{"compound": "Ti7Se", "space_group": "Fm-3m", "method": "r²SCAN", "share of the equilibrium shape on {100} [%]": 20.9}